{"formula": "Sr₅AgO₆(010)", "sg": "C2/m", "case": "15.8 Å thick layer", "xc": "r2SCAN+D4", "density of electronic states g(E) within roughly 0.2 eV on either side of the Fermi level [states/eV per atom]": 0.260}
{"formula": "Sn₂PtSe₆", "sg": "P3̄1m", "case": "neutral F interstitial, pure-element reservoirs, 27-atom supercell", "xc": "rVV10", "E_form [eV]": -1.2}
{"formula": "zirconium ditelluride", "sg": "C2/m", "xc": "HISS", "density of electronic states g(E) within roughly 0.2 eV on either side of the Fermi level [states/eV per atom]": 0.233}
{"formula": "LuFe4Al8", "sg": "I4/mmm", "case": "neutral Fe vacancy, 26-atom cell, from the pure elements", "xc": "r2SCAN", "E_form [eV]": 2.0}
{"formula": "MnCoPtNi6", "sg": "Cm", "xc": "PET-OMat-S (machine-learned potential)", "formation energy [eV atom⁻¹]": -0.1}
{"formula": "Hf₄S₇Te", "sg": "Pm", "case": "Bi substitutional on Te, 1-in-4 replacement", "xc": "mBEEF", "calculated widest band gap in the vicinity of the Fermi level [eV]": 0.287, "calculated ε(lowest unoccupied) − ε(highest occupied) [eV]": 0.000}
{"formula": "V₂Te", "sg": "P4/nmm", "case": "N substitutional on Te, 1-in-8 replacement", "xc": "LDA", "density of electronic states g(E) within roughly 0.4 eV on either side of the Fermi level [states/eV per atom]": 0.811}
{"formula": "Hf₆VCN₆", "sg": "I4/mmm", "xc": "PET-OMAD-S (machine-learned potential)", "formation energy [eV atom⁻¹]": -1.7}